{"formula": "(001)-oriented Cu5SiO4 surface", "sg": "P2_1/c", "xc": "DFT (r2SCAN)", "remark": "perhaps lowered by a distortion", "surface energy per unit area [J/m²]": 0.78}
{"formula": "(170)-oriented TbMgNi surface", "sg": "Cmcm", "case": "spin-unpolarized", "xc": "DFT (r2SCAN)", "surface energy per unit area [J/m²]": 1.10}
{"formula": "(010)-oriented Y2NiRh4B4 surface", "sg": "Fmmm", "case": "spin-unpolarized", "xc": "DFT (r2SCAN)", "surface energy per unit area [J/m²]": 1.86}
{"formula": "(101)-oriented Sr3Pt2Cu surface", "sg": "Pnma", "xc": "DFT (r2SCAN)", "surface energy per unit area [J/m²]": 0.55}
{"formula": "(0001)-oriented YSb3Te6 surface", "sg": "R-3m", "xc": "r²SCAN+rVV10", "surface energy per unit area [J/m²]": 0.15}
{"formula": "(10-14)-oriented Li8In3 surface", "sg": "R-3m", "xc": "DFT (r2SCAN)", "surface energy per unit area [J/m²]": 0.67}
{"formula": "(10-10)-oriented rhombohedral barium carbodiimide surface", "xc": "DFT (r2SCAN)", "surface energy per unit area [J/m²]": 0.24}
{"formula": "(310)-oriented antiperovskite Sc3InC surface", "xc": "r²SCAN+rVV10", "surface energy per unit area [J/m²]": 2.11}
{"formula": "(221)-oriented Pd3Bi surface", "sg": "Pmma", "xc": "DFT (r2SCAN)", "surface energy per unit area [J/m²]": 1.04}
{"formula": "(311)-oriented C15 YIr2 surface", "sg": "Fd-3m", "xc": "DFT (r2SCAN)", "surface energy per unit area [J/m²]": 2.11}
{"formula": "(10-15)-oriented Mo2TeSe3 surface", "sg": "P3m1", "xc": "r²SCAN+D4", "remark": "may be polar", "surface energy per unit area [J/m²]": 0.95}
{"formula": "Y3Si6N11", "sg": "P4bm", "case": "(110) surface", "xc": "DFT (r2SCAN)", "surface energy per unit area [J/m²]": 2.48}
{"formula": "(010)-oriented Sr2Al2O5 surface", "sg": "Ima2", "xc": "r²SCAN+rVV10", "surface energy per unit area [J/m²]": 1.61}
{"formula": "YB12", "sg": "Fm-3m", "case": "(311) surface", "xc": "r²SCAN+rVV10", "surface energy per unit area [J/m²]": 3.26}
{"formula": "(110)-oriented Ta4CoBe surface", "sg": "P4/mcc", "case": "spin-unpolarized", "xc": "DFT (r2SCAN)", "surface energy per unit area [J/m²]": 2.93}
{"formula": "(01-18)-oriented Pb3As2 surface", "sg": "R-3m", "xc": "r²SCAN+rVV10", "surface energy per unit area [J/m²]": 0.45}
{"formula": "(010)-oriented Mg8Hg3MoS12 surface", "sg": "P1", "xc": "DFT (r2SCAN)", "remark": "may be polar", "surface energy per unit area [J/m²]": 0.48}
{"formula": "Sc2RhIn", "sg": "Fm-3m", "case": "(331) surface", "xc": "DFT (r2SCAN)", "surface energy per unit area [J/m²]": 1.13}
{"formula": "(01-12)-oriented Nd2TeS2 surface", "sg": "P-3m1", "xc": "DFT (r2SCAN)", "surface energy per unit area [J/m²]": 0.55}
{"formula": "(211)-oriented cubic antiperovskite Ca3AuN surface", "xc": "r²SCAN+rVV10", "surface energy per unit area [J/m²]": 0.97}
{"formula": "(001)-oriented TlAgTe2 surface", "sg": "P4/nmm", "xc": "DFT (r2SCAN)", "surface energy per unit area [J/m²]": 0.17}
{"formula": "(011)-oriented Er3Cu4Ge4 surface", "sg": "Immm", "xc": "DFT (r2SCAN)", "surface energy per unit area [J/m²]": 1.41}
{"formula": "(001)-oriented Ba8Sr8PbTi15O48 surface", "sg": "Imm2", "case": "alternative termination", "xc": "DFT (r2SCAN)", "remark": "may be polar", "surface energy per unit area [J/m²]": 1.30}
{"formula": "(103)-oriented Mn2Si surface", "sg": "I4/mmm", "xc": "DFT (r2SCAN)", "surface energy per unit area [J/m²]": 1.47}